Simulation summary

* Zn$_3$S$_2$Se (P31m, No. 157), (10$\bar{1}$0)-oriented surface, slab thickness = 11.5 Å: HSE calculated bandgap 3.35 eV
* VTiTaC$_3$ (P3m1, No. 156), neutral carbon-site vacancy (v$_\text{C}$) (next to 3 Ta and 3 Ti), 24-atom cell, chemical potentials of the pure elements: HSE (remark: doubtful: it includes the strain energy of another functional's geometry) E$_{form}$ 1.02 eV
* Cs2K2Mg4Sb3As (I4mm): GGA-PBEsol average electron effective mass 0.15 m0
* Cs$_3$Ag$_3$P$_2$ (R$\bar{3}$m, No. 166): PET-OMat-S+D3(BJ) (machine-learned potential) shear modulus (VRH average) 5.54 GPa, modulus of elasticity (Hill average) 15.22 GPa, C$_{11}$ 29.48 GPa, C$_{12}$ 8.79 GPa, C$_{13}$ 18.19 GPa, C$_{33}$ 43.39 GPa
* Mg3HfCo8 (P3m1), neutral Mg vacancy (next to 12 Co and 4 Mg), 36-atom cell: r²SCAN+rVV10 (remark: doubtful) total spin moment m$_s$ of the cell 36.14 μ_B
* Cd4Sn5GeO16 (P-1), neutral O vacancy (site 7 of 8), 26-atom cell, from the pure elements: optB88-vdW (remark: doubtful: it includes the strain energy of another functional's geometry) E$_{form}$ 4.27 eV
* PtPd$_8$As$_2$ (C2/m, No. 12), (110)-oriented surface, slab thickness = 3.8 Å: HSE (remark: doubtful: it includes the strain energy of another functional's geometry) E$_{surf}$ 1.23 J m-2
* zinc blende magnesium selenide, tin substituting for magnesium (Sn$_\text{Mg}$), 1 out of 27: r²SCAN+D3(BJ) (remark: doubtful: it includes the strain energy of another functional's geometry) energy of substitution 3.22 eV
* B1 indium monoselenide, (001)-oriented surface, slab thickness = 17.4 Å: r²SCAN density of states N(E) averaged over approximately E$_F$ ± 0.2 eV 0.412 states/eV per atom
* CsRbHgTe (F$\bar{4}$3m, No. 216), neutral tellurium-on-mercury antisite defect (Te$_\text{Hg}$), 32-atom supercell: r²SCAN calculated widest gap in the density of states around E$_F$ 1.662 eV, calculated energy gap between occupied and unoccupied states 0.000 eV
* Ga$_3$Al$_4$As$_7$ (R3, No. 146): r²SCAN lattice parameter along the a axis 10.61 Å, unit-cell parameter c 9.826 Å
* W$_2$MoSiC$_4$ (P3m1, No. 156), (11$\bar{2}$0)-oriented surface, slab thickness = 6.2 Å: mTASK (remark: doubtful: the cells may differ in a second way, such as a distortion that only some of them made, so their differences needn't come from the stated change) work function Φ 3.84 eV
* K2Cu4Nb2TeSe7 (P1), close pair: GGA-PBEsol defect–defect interaction energy (negative if attractive) -0.046 eV
* germanium monotelluride (R$\bar{3}$m, No. 166): r²SCAN+SOC density of states N(E) averaged over approximately E$_F$ ± 0.2 eV 0.051 states/eV per atom
* ordered MgS$_{0.2}$Se$_{0.8}$ (Immm, No. 71), (010)-oriented surface, slab thickness = 5.4 Å: GGA-PBEsol calculated smallest valence-to-conduction band gap at the same k-point 2.404 eV
* YScRhPt (P4mm, No. 99), neutral yttrium-on-scandium antisite defect (Y$_\text{Sc}$), 32-atom supercell: r²SCAN density of states N(E) averaged over approximately E$_F$ ± 0.4 eV 0.514 states/eV per atom
* Hf$_3$Co$_4$Si$_4$ (Immm, No. 71): GGA-PBEsol density of states N(E) averaged over approximately E$_F$ ± 0.4 eV 0.647 states/eV per atom
* Ba$_2$GeO$_2$Te$_2$ (P2$_1$/m, No. 11), neutral germanium-site vacancy (V$_\text{Ge}$), 28-atom cell, chemical potentials of the pure elements: HSE (remark: doubtful: it includes the strain energy of another functional's geometry) E$_{form}$ 4.74 eV
* IrRu$_8$ (C2/m, No. 12): v2-sregTM density of states N(E) averaged over approximately E$_F$ ± 0.4 eV 1.036 states/eV per atom
* Ti$_4$Co$_{16}$Cu$_3$Ni (P$\bar{4}$3m, No. 215): r²SCAN (remark: doubtful) density of states N(E) averaged over approximately E$_F$ ± 0.4 eV 0.935 states/eV per atom, spin polarization around the Fermi energy -54.95 %, largest local magnetic moment (spin contribution) 1.792 μ_B, energy of mixing ΔE$_{mix}$ (reference states: TiCo$_4$Cu and TiCo$_4$Ni, both in space group F$\bar{4}$3m) -0.284 meV atom⁻¹
* Sc$_3$In$_2$Te$_6$ (C2/m, No. 12): GGA-PBEsol calculated bandgap 0.00 eV
* TiMoCo$_6$ (P4/mmm, No. 123), neutral titanium-on-cobalt antisite defect (Ti$_\text{Co}$) (next to 8 Co and 4 Ti), 32-atom supercell: GGA-PBEsol mean outward NN displacement Δr around the defect 0.055 Å, maximum host-atom displacement 0.141 Å
* caesium hexachloroosmate(IV) (Fm$\bar{3}$m, No. 225), (111)-oriented surface, slab thickness = 11.7 Å: LDA density of states N(E) averaged over approximately E$_F$ ± 0.2 eV 0.771 states/eV per atom, spin polarization around the Fermi energy -99.85 %, largest local magnetic moment (spin contribution) 1.291 μ_B
* In$_2$SiS$_2$Se (P$\bar{1}$, No. 2), 2D sheet, 2-layer slab: r²SCAN-L CBM depth below vacuum 2.92 eV
* ZrNb$_2$Mo (P4/mmm, No. 123), (110)-oriented surface, slab thickness = 4.6 Å: r²SCAN+SOC work function Φ 4.27 eV
* TlCuS (P4/nmm, No. 129), palladium substituting for copper (Pd$_\text{Cu}$), 1 out of 8: r²SCAN+rVV10 lattice parameter along the a axis 3.844 Å, average nearest-neighbor distance at the 4-coordinate dopant site 2.554 Å, relative change in mean atomic volume 0.752 %
* MnTe$_2$S$_6$ (C2/m, No. 12): r²SCAN+rVV10 avg. interlayer spacing 5.809 Å
* Nb$_6$Mo$_5$Co (Immm, No. 71): GGA-PBEsol cell volume per atom 15.9 Å³/atom
* RbGaBiH (P3m1), Se substituting for Bi, 1 in 9: GGA-PBEsol (remark: doubtful) energy of substitution -0.73 eV
* K$_4$ZnSb$_2$ (R$\bar{3}$m, No. 166): r²SCAN lattice parameter along the a axis 6.002 Å, unit-cell parameter c 28.82 Å
* CsK$_2$At$_3$ (P$\bar{3}$m1, No. 164), (11$\bar{2}$0)-oriented surface, slab thickness = 10.4 Å: MS-PBEl CBM depth below vacuum 1.69 eV
* Rh$_2$Ge (Pnma, No. 62), (100)-oriented surface, slab thickness = 10.8 Å: GGA-PBEsol density of states N(E) averaged over approximately E$_F$ ± 0.2 eV 0.886 states/eV per atom